{"formula": "gas-phase ion-pair formation e⁻ + AlCl(OMe) → Al(OMe)⁺ + Cl⁻ + e⁻", "xc": "ωB97M-V//ωB97X-D3(BJ)", "remark": "not checked against measurements", "thermochemical threshold at 0 K [eV]": 8.06}
{"formula": "reaction WSCl4(g) + e⁻ → WCl4⁻(g) + S(g)", "xc": "PBE0-D3(BJ)//ωB97X-D3(BJ)", "remark": "not checked against measurements", "thermochemical threshold at 0 K [eV]": 1.88}
{"formula": "gas-phase dissociative ionization e⁻ + GeMe3(CH2tBu) → GeMe3 + CH2tBu⁺ (rearranged) + 2 e⁻", "xc": "ωB97M-V//ωB97X-D3(BJ)", "remark": "not checked against measurements", "thermochemical threshold at 0 K [eV]": 9.69}
{"formula": "dissociative electron capture by SiOCl(OH) in the gas phase giving SiOCl + OH⁻", "xc": "PBE0-D3(BJ)//ωB97X-D3(BJ)", "remark": "not checked against measurements", "thermochemical threshold at 0 K [eV]": 3.47}
{"formula": "the gas-phase dissociative electron attachment e⁻ + tBuCl → CH3CClCH3⁻ + CH3", "case": "parent molecule: tert-butyl chloride", "xc": "r2SCAN-D4//ωB97X-D3(BJ)", "remark": "not checked against measurements", "thermochemical threshold at 0 K [eV]": 2.91}
{"formula": "reaction SiClI(g) + e⁻ → SiI⁻(g) + Cl(g)", "xc": "PBE0-D3(BJ)//ωB97X-D3(BJ)", "remark": "not checked against measurements", "thermochemical threshold at 0 K [eV]": 2.69}
{"formula": "the gas-phase ion-pair formation e⁻ + CH3C≡CH → C2H⁻ + CH3⁺ + e⁻", "case": "parent molecule: propyne", "xc": "r2SCAN-D4//ωB97X-D3(BJ)", "remark": "not checked against measurements", "thermochemical threshold at 0 K [eV]": 12.47}
{"formula": "non-resonant production of the Ti⁺/I⁻ ion pair by electron impact on gaseous TiI", "xc": "ωB97M-V//ωB97X-D3(BJ)", "remark": "not checked against measurements; unsure, as CCSD(T) disagrees", "thermochemical threshold at 0 K [eV]": 6.52}